Simulation summary

SrMgPaN3 (P2_1/m); r²SCAN; effective mass of electrons at an angle of 3° to the crystallographic a axis: 2.0 m0; effective electron mass in the b direction: 3.0 m0; effective electron mass at 3° to the ab-plane normal: 8.1 m0
Ca2Au7Sn (P-4m2); r²SCAN; position of the reflectivity dip: 420 nm; reflectance R(λ_dip): 40 %